When the reaction N-H* + AlMe2(OiPr) → N-AlMe(OiPr)* + CH4 (first ligand exchange) on α-cristobalite SiO₂(101) with 4.9 × 10¹⁴ NH₂ groups per cm² (1.63 nm² surface cell) is calculated with r2SCAN+rVV10 (remark: the surface is metastable, as it has a lower form), the d(H–C) at the TS (bond formed) is 1.52 Å, the d(Al–N) at the TS (bond formed) is 1.95 Å, the R(N-H) in the transition-state geometry, bond broken is 1.22 Å, the R(Al-C) in the transition-state geometry, bond broken is 2.26 Å and the lower bound on the imaginary frequency of the transition state is 1097 cm⁻¹. When the reaction NH2* → NH* + H* (decomposition of an adsorbed fragment; the group's H moves to a surface C atom that is two bonds from its site) at two neighbouring atoms of a step's edge (C-NH2 and bare C) on H-precovered 4H-SiC(0001) surface with bilayer steps, bare only where the reaction needs open sites (2.62 nm² surface cell) is calculated with r2SCAN+rVV10 (remark: the reference surface relaxed to a lower form), the d(H–C) at the TS (bond formed) is 1.49 Å, the R(N-H) in the transition-state geometry, bond broken is 1.32 Å and the lower bound on the imaginary frequency of the transition state is 1802 cm⁻¹.